First-principles data

Sn replacing Ru at the coherent twin interface with (10-11) twin plane in ruthenium (Ru) (P63/mmc) was studied in r2SCAN (remark: not checked against measurements), where its segregation energy E_seg at the fault-plane site with the smaller atomic volume, negative if segregation is favourable equals -0.180 eV and its ΔE_seg (most favorable site near the fault, negative = segregation favored) equals -0.181 eV.
Sn_Os at the (0001) I2 stacking fault in osmium (Os) (P63/mmc) was studied in RPBE on r²SCAN geometries (remark: not checked against measurements; the reference site may not be converged), where its E_seg at the site nearest the fault plane, negative for binding equals -0.945 eV.
Within PBEsol on r²SCAN geometries, silicon on the aluminum sublattice at the γus configuration for (111) slip by 1/6[11-2] in aluminum (Al) (Fm-3m) (remark: not checked against measurements) is found to have an E_seg at the site nearest the fault plane, negative for binding of -0.066 eV.
Within r2SCAN, Na interstitial at the (0001) I1 stacking fault in aluminum nitride (AlN) (P63mc) (charge state +1) (remark: not checked against measurements) is found to have a minimum segregation energy over sites in the planar fault, for the side of the polar fault on which the defect has the lower energy, negative if bound to the fault of 1.289 eV and a dopant segregation energy at the most favorable site near the fault, taken from the side of the polar fault with the lower dopant energy, negative values meaning segregation is favored of 0.002 eV.
S in place of one Si atom 1.4 Å below the Si-terminated MnP-type RhSi(011) surface (axes b < a < c, S relaxes off the site) was studied in rev-vdW-DF2 (remark: this method missed its lab check on pure metals; reference state: run without spin, though it may be magnetic), where its solute segregation energy (zero at the corresponding site 4.2 Å deep, negative where this site is more stable) equals -0.30 eV.
Within r2SCAN, Hf replacing Cu at the coherent twin interface with (111) twin plane in copper (Cu) (Fm-3m) (remark: not checked against measurements) is found to have an E_seg at the site nearest the fault plane, negative for binding of 0.005 eV and a ΔE_seg (most favorable site near the fault, negative = segregation favored) of -0.024 eV.
Within PBEsol on r²SCAN geometries, Pt substituting for Al at the (112) antiphase boundary in ruthenium aluminide (RuAl) (Pm-3m) (shift vector 1/2[11-1], laterally offset from the ideal fault structure) (remark: not checked against measurements; may be too low, as whole planes slid) is found to have an E_seg at the site nearest the fault plane, negative for binding of -1.040 eV.
Within r2SCAN, Mn on Rh's site at the coherent twin boundary on (111) in Rh (Fm-3m) (remark: not checked against measurements) is found to have an E_seg at the site nearest the fault plane, negative for binding of -0.048 eV and a ΔE_seg (most favorable site near the fault, negative = segregation favored) of -0.066 eV.
Within r2SCAN, boron replacing gallium at the intrinsic stacking fault on the (111) plane in gallium antimonide (GaSb) (F-43m) (charge state 0) (remark: not checked against measurements) is found to have an E_seg at the site nearest the fault plane, negative for binding of 0.032 eV, a ΔE_seg (most favorable site near the fault, negative = segregation favored) of -0.006 eV and a change in fault energy per 1% of sites, estimated for a dilute random solid solution of -0.3 mJ/m².
Within r²SCAN+rVV10 on rescaled rev-vdW-DF2 geometries, one fluorine atom incorporated in delta-phase Ni2Si at the nickel lattice site 0.7 Å below the (100) surface terminated by nickel (b < a < c setting, F relaxes off-site) (remark: the same calculation in rev-vdW-DF2 missed its lab check on pure metals) is found to have a solute segregation energy (zero at the corresponding site 3.8 Å deep, negative where this site is more stable) of -3.17 eV.
Within HSE06 on r²SCAN geometries (VASP), Ga substituting for Ge at an extrinsic stacking fault (ESF) on (111) in germanium (Ge) (Fd-3m) (charge state -1) (remark: not checked against measurements) is found to have an E_seg at the site nearest the fault plane, negative for binding of 0.018 eV and a ΔE_seg (most favorable site near the fault, negative = segregation favored) of 0.009 eV.
substitutional Mg at the Ni site 0.7 Å below the Si-terminated NiSi2(111) surface (optimized geometry has Mg off its nominal site) was studied in rev-vdW-DF2 (remark: this method missed its lab check on pure metals; reference state: metastable, as a structure with a displaced host atom lies lower), where its solute segregation energy (zero at the corresponding site 3.8 Å deep, negative where this site is more stable) equals -2.13 eV.
Titanium replacing silver at the intrinsic stacking fault on the (111) plane in silver (Ag) (Fm-3m) was studied in RPBE on r²SCAN geometries (remark: not checked against measurements), where its E_seg at the site nearest the fault plane, negative for binding equals 0.033 eV and its ΔE_seg (most favorable site near the fault, negative = segregation favored) equals 0.004 eV.
Iodine replacing selenium at the intrinsic stacking fault on the (111) plane in zinc selenide (ZnSe) (F-43m) (charge state +1) was studied in PBEsol on r²SCAN geometries (remark: not checked against measurements), where its dopant segregation energy at the site closest to the fault plane, taken from the side of the polar fault with the lower dopant energy, negative values meaning segregation is favored equals -0.013 eV and its dopant segregation energy at the most favorable site near the fault, taken from the side of the polar fault with the lower dopant energy, negative values meaning segregation is favored equals -0.014 eV.
B_Si at a triple Shockley stacking fault (3SSF) of type (5,3) on (0001) in silicon carbide (SiC) (P63mc) (4H stacking, Zhdanov indices ordered towards the Si face, total charge -1 e) was studied in PBEsol on rescaled r²SCAN geometries (VASP) (remark: not checked against measurements; uncertain by about 0.01 eV from the potential step across the fault), where its segregation energy (on the site nearest the fault plane, negative if bound, from the bulk's hexagonal site, from the side of the polar fault on which the guest's energy is lower) equals 0.115 eV and its segregation energy (on the lowest site near the fault, negative if bound, from the bulk's hexagonal site, from the side of the polar fault on which the guest's energy is lower) equals 0.068 eV.
Iron on the titanium sublattice at the γus configuration for (110) slip by 1/2[1-10] in titanium nitride (TiN) (Fm-3m) was studied in r2SCAN (remark: not checked against measurements), where its E_seg at the site nearest the fault plane, negative for binding equals -0.522 eV.
Within r²SCAN (VASP), Sb substituting for Si at an extrinsic stacking fault (ESF) on (111) in silicon (Si) (Fd-3m) (charge state +1) (remark: not checked against measurements) is found to have an E_seg at the site nearest the fault plane, negative for binding of -0.002 eV and a ΔE_seg (most favorable site near the fault, negative = segregation favored) of -0.054 eV.
Within PBEsol on r²SCAN geometries, Be substituting for Zn at an IDB*-type inversion domain boundary on (10-10) in zinc oxide (ZnO) (P63mc) (charge state 0) (remark: not checked against measurements) is found to have an E_seg at the site nearest the fault plane, negative for binding of -0.039 eV and a ΔE_seg (most favorable site near the fault, negative = segregation favored) of -0.085 eV.
Fe on Cd's site at the coherent twin boundary on (111) in CdTe (F-43m) (a rotation twin, charge +1) was studied in r2SCAN (remark: not checked against measurements), where its dopant segregation energy at the site closest to the fault plane, taken from the side of the polar fault with the lower dopant energy, negative values meaning segregation is favored equals 0.004 eV.
Ti on In's site at the inversion domain boundary of the type IDB* on (10-10) in InN (P63mc) (charge +1) was studied in r2SCAN (remark: not checked against measurements), where its E_seg at the site nearest the fault plane, negative for binding equals -0.048 eV and its ΔE_seg (most favorable site near the fault, negative = segregation favored) equals -0.171 eV.
Indium on the tantalum sublattice at the γus configuration for (110) slip by 1/2[1-11] in tantalum (Ta) (Im-3m) was studied in PBEsol on r²SCAN geometries (remark: not checked against measurements), where its E_seg at the site nearest the fault plane, negative for binding equals 0.007 eV.
Within HSE06 on r²SCAN geometries (VASP), Be_Cd at the (0001) I2 stacking fault in cadmium selenide (CdSe) (P63mc) (charge state 0) (remark: not checked against measurements) is found to have an E_seg at the site nearest the fault plane, negative for binding of -0.008 eV and a ΔE_seg (most favorable site near the fault, negative = segregation favored) of -0.014 eV.
Sc replacing W at the coherent twin interface with (112) twin plane in tungsten (W) (Im-3m) was studied in PBEsol on r²SCAN geometries (remark: not checked against measurements), where its E_seg at the site nearest the fault plane, negative for binding equals 0.031 eV.
Sn on Ga's site at the antiphase boundary on (110) in GaP (F-43m) (after sliding sideways from the ideal structure, charge +1) was studied in PBEsol on rescaled r²SCAN geometries (VASP) (remark: not checked against measurements), where its E_seg at the site nearest the fault plane, negative for binding equals -0.287 eV.
Within r²SCAN (VASP), Tl substituting for Ga at the (110) antiphase boundary in gallium arsenide (GaAs) (F-43m) (laterally displaced from the ideal structure, net charge 0 e (e > 0)) (remark: not checked against measurements; the reference site may not be converged) is found to have an E_seg at the site nearest the fault plane, negative for binding of -0.191 eV.
Sb replacing Te at the coherent twin interface with (111) twin plane in zinc telluride (ZnTe) (F-43m) (ortho-twin, in the -1 charge state) was studied in HSE06 on r²SCAN geometries (remark: not checked against measurements), where its dopant segregation energy at the site closest to the fault plane, taken from the side of the polar fault with the lower dopant energy, negative values meaning segregation is favored equals 0.011 eV and its dopant segregation energy at the most favorable site near the fault, taken from the side of the polar fault with the lower dopant energy, negative values meaning segregation is favored equals 0.000 eV.
Sc on Ga's site at the prismatic stacking fault on (11-20) in GaN (P63mc) (with a shift of 1/2[1-101], charge 0) was studied in HSE06 on r²SCAN geometries (remark: not checked against measurements), where its E_seg at the site nearest the fault plane, negative for binding equals -0.165 eV.
Within RPBE on r²SCAN geometries, Sc on Ni's site at the antiphase boundary on (110) in NiAl (Pm-3m) (with a shift of 1/2[1-11], after sliding sideways from the ideal structure) (remark: not checked against measurements) is found to have an E_seg at the site nearest the fault plane, negative for binding of -0.519 eV.
substitutional In at a top-layer Si site of the Si-terminated IrSi(011) surface (unit cell with b < a < c) was studied in BEEF-vdW on rescaled rev-vdW-DF2 geometries (remark: the same calculation in rev-vdW-DF2 missed its lab check on pure metals; reference state: a whole plane shifted sideways, so it may depend on the slab's size), where its solute segregation energy (zero at the corresponding site 4.5 Å deep, negative where this site is more stable) equals -1.63 eV.
Ti(0001) with one Ti atom 2.2 Å below the surface replaced by Hf was studied in rev-vdW-DF2 (remark: this method missed its lab check on pure metals; magnetic, but relaxed without spin; reference state: magnetic, but relaxed without spin), where its solute segregation energy (zero at the corresponding site 4.5 Å deep, negative where this site is more stable) equals 0.08 eV.
Within BEEF-vdW on rescaled rev-vdW-DF2 geometries, Nb_Si in CoSi(100) (Co/Si-terminated, site depth 3.0 Å) (remark: the same calculation in rev-vdW-DF2 missed its lab check on pure metals) is found to have a solute segregation energy (zero at the corresponding site 4.4 Å deep, negative where this site is more stable) of -0.07 eV.
Within r²SCAN (VASP), Zr replacing In at the coherent twin interface with (111) twin plane in indium phosphide (InP) (F-43m) (ortho-twin, in the +1 charge state) (remark: not checked against measurements; uncertain by about 0.005 eV from the potential step across the fault) is found to have a dopant segregation energy at the site closest to the fault plane, taken from the side of the polar fault with the lower dopant energy, negative values meaning segregation is favored of -0.043 eV.